First-principles data

* cubic LiIn (Pm-3m): PBEsol+SOC formation energy -0.31 eV atom⁻¹
* Heusler VNi<sub>2</sub>Sn (Fm-3m): GGA-PBEsol formation energy -0.16 eV atom⁻¹